Computed values

hafnium lead carbide (Hf2PbC) (space group P63/mmc, No. 194), face: (0 0 1), rich: Pb
functional: DFT (r2SCAN)
minimum surface energy among (001) terminations at the Pb-rich end of the chemical potential range: 0.44 J/m²
work function Φ of the lowest-energy (001) surface termination at the Pb-rich limit: 4.79 eV